With PBEsol on HSE06 geometries, we obtain for a defect pair of phosphorus incorporated on the carbon sublattice and magnesium incorporated on the silicon sublattice (P$_{\mathrm{C}}$–Mg$_{\mathrm{Si}}$) in 4H-SiC in P6$_{3}$mc (4H polytype, charge +1, spin 1, on the quasi-cubic site of C and the quasi-cubic site of Si, about Cs symmetry, nucleus: C with 4 Si at 1.87 to 1.90 Å, 2.84 Å from the atom with the most spin, mean of 2 alike) an isotropic ¹³C hyperfine coupling a of 4.14 MHz, an axial ¹³C hyperfine coupling b (A∥ = a + 2b) of 4.35 MHz and a net spin on the atom (in its Voronoi cell) of 0.083 electrons.
With harmonic transition-state theory on RPBE//rev-vdW-DF2, we obtain for dissociation of adsorbed CH$_{3}$F into CH$_{3}$* and F* on Al-terminated Ni$_{2}$Al$_{3}$(10$\bar{1}$1) (remark: a structure isn't fully relaxed) a log10 of the forward rate constant in s⁻¹ (200 °C) of 10.7, a log10 of the forward rate constant in s⁻¹ (300 °C) of 11.2, a log10 of the forward rate constant in s⁻¹ (400 °C) of 11.6, a log10 of the backward rate constant in s⁻¹ (300 °C, per site at unit coverages) of -14.8 and a log10 of the reaction probability per collision from the gas (300 °C) of -3.7.
Calculations on an In atom (bonded to 6 O; 3.76 Å from the defect) (the higher in coupling of 2 such) at an O vacancy holding two H (charge 0; as two H on metals; the missing O was bonded to 4 In; nearest metals In at 2.1 Å, In at 2.2 Å, In at 2.4 Å, In at 2.6 Å and In at 3.8 Å) in amorphous In-Ga-Zn-O (In:Ga:Zn = 3:1:1) with r2SCAN meta-GGA (remark: such values missed their lab check, which had only other elements; a learned potential made the glass; the structure isn't a minimum in HSE06) yield a quadrupole coupling C_Q of ¹¹⁵In of 222 MHz and a field-gradient asymmetry η of 0.32.
With transition-state theory on r²SCAN+rVV10, we obtain for the reaction SiCl4 → SiCl3* + Cl* (dissociative adsorption) on bare Cu(111) facet (0.88 nm² cell) (remark: this method missed its lab check on barriers) a log10 of the rate of crossing the barrier in s⁻¹ (from the gas at 1 Torr, per free site, 100 °C) of -2.3, a log10 of the rate of crossing the barrier in s⁻¹ (from the gas at 1 Torr, per free site, 200 °C) of -1.3, a log10 of the rate of crossing the barrier in s⁻¹ (from the gas at 1 Torr, per free site, 300 °C) of -0.6, a log10 of the rate of crossing the barrier in s⁻¹ (from the gas at 1 Torr, per free site, 400 °C) of -0.1, a log10 of the rate constant of crossing the barrier in s⁻¹ (from the adsorbed state, 100 °C) of 2.7 and a log10 of the rate constant of crossing the barrier in s⁻¹ (from the adsorbed state, 200 °C) of 4.9.
With r2SCAN meta-GGA, we obtain for Ta migration by the interstitial mechanism in TiSi in Pnma (axes b < c < a) (remark: not checked against measurements) a migration barrier (within the (100) plane) of 1.75 eV, a migration barrier (in all three dimensions) of 1.82 eV and a solution energy at the highest saddle (against bulk Ta) of 7.39 eV.
Calculations on iridium incorporated on the aluminum sublattice (Ir$_{\mathrm{Al}}$) in wurtzite AlN (net spin 0 μB at charge +2 and 1 μB at charge +1) with DD-r²SCAN (remark: such barriers missed their lab check, and real ones can be far lower) yield a classical capture barrier from the configuration-coordinate curves (hole capture at charge +1) of 0.54 eV and a Marcus capture barrier (hole capture at charge +1) of 0.44 eV.
Calculations on a defect pair of an interstitial hydrogen atom and nitrogen incorporated on the arsenic sublattice (H$_{\mathrm{i}}$–N$_{\mathrm{As}}$) in zinc-blende GaAs (net spin 0 μB at charge +1 and 1 μB at charge 0) with r2SCAN meta-GGA (remark: this method missed its lab check) yield a transition level above valence band (+1/0) of 0.72 eV and a transition level below conduction band (+1/0) of 0.23 eV.
With HISS + transition-state theory with a kT/h prefactor, we obtain for the •Ga≡As3 defect near the Al$_{2}$O$_{3}$/In$_{0.5}$Ga$_{0.5}$As(110) interface (0.8 Å into the In0.5Ga0.5As from interface 2, the lower (110) face of In0.5Ga0.5As against Al2O3, total charge +1, reaction: Ga-H + H in a bond of the channel → bare Ga + H2) (remark: one path at one site in one model; the bonds that change differ from those named; not checked against measurements) a log10 of the zero-point-corrected forward rate per second (at 125 °C) of -0.5, a log10 of the zero-point-corrected forward rate per second (at 400 °C) of 5.2, a log10 of the zero-point-corrected reverse rate per second (at 125 °C) of -3.1 and a log10 of the zero-point-corrected reverse rate per second (at 400 °C) of 3.7.
Calculations on the reaction 5/3 Al(CH3CH(CH2)CH3)3(g) + Co(tmeda)Cl2(g) → CoAl(s) + 2/3 AlCl3(g) + tmeda(g) + 5 CH3C(CH2)CH3(g) + 5/2 H2(g) (tmeda: tetramethylethylenediamine) with ωB97M(2) with measured sublimation enthalpies and rev-vdW-DF2's formation energy of the solid (remark: the same calculation in ωB97M-V missed its lab check) yield a reaction enthalpy at 298 K of 1.69 eV.
Calculations on N_O-H complex near the a-Al$_{2}$O$_{3}$/a-InGaZn$_{4}$O$_{7}$ interface (2.2 Å into the amorphous InGaZn4O7 from interface 1) with TASK (remark: one site in one model; a metastable level in HSE06; the glass itself may hold the carrier; the passivant doesn't stay bonded at the defect; includes a wider rearrangement of the stack; an unsure charge correction; the same calculation in HSE06 missed its lab check) yield a transition level above valence band of amorphous InGaZn4O7 (+4/+3) of 0.80 eV.
With r2SCAN meta-GGA, we obtain for an extra Ag atom in fluorosilicate glass (SiOF) with 7% F (charge +1, mean over cells' lowest sites) (remark: this method missed its lab check; the glass is a bond-switching model) a distance from Ag to its nearest atom of 2.37 Å.
With ωB97M-V//ωB97X-D3(BJ), we obtain for the gas-phase ion-pair formation e⁻ + Pd(OH)(dmap) → Pd(dmap)⁺ + OH⁻ + e⁻ (dmap: 1-dimethylamino-2-propoxo) (remark: not checked against measurements) a thermochemical threshold energy at 0 K of 7.97 eV.
Calculations on vacancy-assisted sodium migration in V$_{2}$N in P$\bar{3}$1m (on V's site, paired with a vacancy of V) with optB86b-vdW on r²SCAN geometries (remark: not checked against measurements; activation energies built on it missed their lab check) yield a migration barrier (in all three dimensions) of 3.18 eV and a top of the highest hop in which the guest moves (above the lowest guest-vacancy pair) of 1.57 eV.
With PBEsol on HSE06 geometries, we obtain for a defect pair of scandium incorporated on the zirconium sublattice and chlorine incorporated on the oxygen sublattice (Sc$_{\mathrm{Zr}}$–Cl$_{\mathrm{O}}$) in monoclinic ZrO$_{2}$ (charge +1, spin 1/2, on the O site with 3 Zr at a mean 2.09 Å, about C1 symmetry) (remark: this charge is never the stable one) a net spin on all the Cl atoms of 0.15 electrons, a net spin on all the O atoms of 0.86 electrons, a net spin on all the Sc atoms of -0.01 electrons and a net spin on all the Zr atoms of -0.01 electrons.
With r2SCAN meta-GGA, we obtain for the (100) surface plane of HfO$_{2}$ in Pca2$_{1}$ (polar orthorhombic structure, axes b < c < a, 15.7 Å slab, relaxed in the 1×1 cell, cut between atomic planes 0.17 Å apart, with O outermost on both sides, for the outermost O atom) (remark: may depend on the slab's thickness; not fully relaxed) an outward displacement from the bulk site of -0.15 Å, a lateral displacement from the bulk site of 0.21 Å, a Bader charge of -1.26 e and a shortest O-Hf distance of 1.98 Å.
Calculations on Li/Hf co-doped rocksalt AlN with 8.33% Li and 16.7% Hf on the cation sites (stress-free, one quasi-random Al36Hf8Li4N48 cell) with HSE06 on r²SCAN+rVV10 geometries (remark: the same calculation in r2SCAN+rVV10 missed its lab check) yield an energy relative to the wurtzite phase of 152.5 meV per formula unit.
With r²SCAN with HSE06 band edges, we obtain for Se on F's site in rutile MgF2 in P42/mnm (remark: the host's gap may be too narrow; this method missed its lab check) a transition level above valence band (+1/0) of 3.83 eV, a transition level below conduction band (+1/0) of 5.64 eV, a transition level above valence band (0/-1) of 5.85 eV and a transition level below conduction band (0/-1) of 3.61 eV.
With DFT (PBEsol), we obtain for lithium and zirconium co-doped GaN, hexagonal BN-like polymorph with planarity enforced, 12.5% and 25% of cation sites respectively (stress-free, one quasi-random Ga30Zr12Li6N48 cell) (remark: not checked against measurements) a lattice constant a of 3.457 Å and a lattice constant c of 4.597 Å.
With DFT (PBEsol), we obtain for the band of the umbrella of CH3 bonded to O (3 modes per cell) at the reacting site after the step Hf-O-H* + Ti(OMe)4 → Hf-O-Ti(OMe)3* + MeOH (earlier: HfCl4 binds at O-H and loses Cl as HCl, then H2O replaces the grafted group's Cl with OH, releasing HCl (three times)) on α-cristobalite SiO$_{2}$(101) with a single-silanol density of 4.9 nm⁻² (1.6 nm² cell) (remark: not checked against measurements; the product may have lower forms; rough, from few k-points) an infrared intensity (per cell, summed over both in-plane directions) of 1.9 km/mol.
With ωB97M-V/C-PCM//B3LYP-D4, we obtain for the aqueous oxidation of the Si-P bond of Si(OH)3-PH2 (a cluster model of phosphorus-doped silicon) by H2O2 (3 further explicit waters, etchant at 1 mol/L, multistep oxidation) (remark: this method missed its lab check; a lower path may exist) a Gibbs energy barrier at 25 °C (largest rise from the reactants or any minimum reached first) of 115.8 kJ/mol and a log10 of the Eyring rate per bond in s⁻¹ (25 °C, 1 mol/L of etchant) of -7.5.
With HSE06 band edges on the r²SCAN+rVV10 line-up, we obtain for a shorted capacitor of tetragonal (P4mm) PbZr0.5Ti0.5O3 (001) between Ru(0001) electrodes (11 cation planes thick, ending in PbO, ordered alloy, hcp Ru strained to fit the film, single domain) (remark: this method missed its lab check; an interface reacted) an electron barrier (interface that the polarization points away from) of 1.05 eV, an electron barrier (interface that the polarization points toward) of 1.71 eV, a hole barrier (interface that the polarization points away from) of 2.47 eV and a hole barrier (interface that the polarization points toward) of 1.81 eV.
With HSE06 + one-dimensional multiphonon theory, we obtain for Co on Ti's site in rutile TiO2 in P42/mnm (net spin 1 μB at charge 0 and 2 μB at charge -1, in a metastable form at charge -1) (remark: the same atoms are lower as another defect; a lower electronic state was found; depends on the cell's size; from an extrapolated curve; such values missed their lab check badly, and real capture can be far faster) a direct multiphonon capture cross-section at 300 K (electron capture at charge 0) of 1.7e-21 cm², a direct multiphonon capture cross-section at 150 K (electron capture at charge 0) of 2.6e-22 cm², a direct multiphonon capture cross-section at 450 K (electron capture at charge 0) of 1.1e-20 cm², a direct multiphonon capture coefficient at 300 K (electron capture at charge 0) of 2.1e-14 cm³/s and an activation energy of the capture cross-section near 300 K (electron capture at charge 0) of 0.10 eV.
With transition-state theory on PBEsol with r²SCAN+rVV10's prefactor, we obtain for a single Nb adatom on Nb(100) (remark: the same calculation in r2SCAN+rVV10 missed its lab check on barriers) a rate per path of hopping in the easiest direction (25 °C) of 0.0064 s⁻¹, a rate per path of hopping in the easiest direction (100 °C) of 6.0 s⁻¹, a rate per path of hopping in the easiest direction (250 °C) of 15000 s⁻¹ and a rate per path of hopping in the easiest direction (400 °C) of 1.1e+06 s⁻¹.
Calculations on a C dangling bond (backed by three C) near the SiO$_{2}$/diamond(111) interface (0.9 Å into the diamond from interface 2) with r2SCAN meta-GGA (remark: one site in one model; the same calculation in HSE06 failed its lab check on Si and SiC) yield a transition level above valence band of diamond (0/-1) of 2.66 eV.
With HSE06 on r²SCAN geometries, we obtain for an O atom (bonded to 1 In, 2 Ga and 1 Zn; 3.32 Å from the defect) at an O vacancy holding one H (charge -1; as H on metal; the missing O was bonded to 1 In and 2 Ga; nearest metals In at 1.7 Å, Ga at 1.9 Å, Ga at 1.9 Å, Ga at 3.2 Å and Ga at 3.6 Å) in amorphous In-Ga-Zn-O (In:Ga:Zn = 1:4:1) (remark: such values missed their lab check; a learned potential made the glass; metals trap two of the electrons, and in HSE06 such forms are almost never as stable as charge +1) a quadrupole coupling C_Q of ¹⁷O of -3.31 MHz.
With r2SCAN meta-GGA, we obtain for amorphous La$_{2}$Si$_{2}$O$_{7}$ with one added Ni atom (charge +2, mean over cells' lowest sites) (remark: this method missed its lab check; a learned potential made the glass) a distance from Ni to its nearest atom of 1.88 Å.
Calculations on the Si–Cl bond-breaking reaction of Si(SiH$_{3}$)$_{3}$–Cl, a cluster model for Si following halogen-based etching, with OH⁻(aq) (4 further explicit waters, etchant at 1 mol/L, an alternative to the lowest path found, direct path with no adduct) with PBE0-D3(BJ)/SMD//B3LYP-D4 (remark: this method missed its lab check; rough, as a constrained structure stands in for a saddle) yield a Gibbs energy barrier at 25 °C (largest rise from the reactants or any minimum reached first) of 37.5 kJ/mol.
With optB86b-vdW on r²SCAN geometries, we obtain for vacancy-assisted beryllium migration in AlNi in Pm$\bar{3}$m (on Ni's site, paired with a vacancy of Ni) (remark: not checked against measurements; an upper bound; activation energies built on it missed their lab check) a migration barrier (in all three dimensions) of 2.29 eV and a top of the highest hop in which the guest moves (above the lowest guest-vacancy pair) of 1.18 eV.
With r²SCAN+rVV10, we obtain for a bilayer of GaSe-type Ga2SSe (S-Ga-Ga-Se from the bottom) sliding from AbbA BaaB to AbbA CbbC stacking (sites lettered from the bottom, anions in capitals) (remark: not checked against measurements) a magnitude of the electrostatic potential step across a lone GaSe-type Ga2SSe layer on this lattice of 0.216 V, a change in the electrostatic potential step (vacuum above minus below) of 4.4 mV, a switchable 2D polarization (half the magnitude of the change in the vertical dipole per area) of 0.019 pC/m, an interlayer binding energy (in AbbA BaaB stacking) of 15.06 meV/Å², a sliding barrier (out of AbbA BaaB stacking) of 14.43 meV per unit cell and a sliding barrier per area (out of AbbA BaaB stacking) of 1.241 meV/Å².
Calculations on a defect pair of an interstitial fluorine atom and a tin substitutional (F$_{\mathrm{i}}$–Sn$_{\mathrm{Ge}}$) in diamond-cubic Ge in Fd$\bar{3}$m (at the measured lattice, charge +1, C1 but nearly Cs symmetry, local vibrational mode: the 2nd highest of 2) with r2SCAN meta-GGA yield a harmonic wavenumber of 310 cm-1 and a harmonic wavenumber (64-site cell, one k-point) of 310 cm-1.
With rev-vdW-DF2, we obtain for an ordered monolayer of the thiol C11H24S (R-SH → RS* + ½ H2, R = undecyl) on bare Al(111) (3.63 molecules per nm², 1 per cell) a number of gauche bonds in the tails of 0 per cell, a mean number of bonds to the surface of 2 per molecule and a mean bond length from the molecule's S to the surface's Al of 2.45 Å.
Calculations on an O atom (bonded to 1 In and 3 Zn at 1.98 to 2.15 Å) in a-In-Zn-O (cation ratio In:Zn = 1:5) (defect-free, quenched sample 3) with r²SCAN with semicore states (remark: such values missed their lab check; a learned potential made the glass) yield a quadrupole coupling C_Q of ¹⁷O of 2.45 MHz.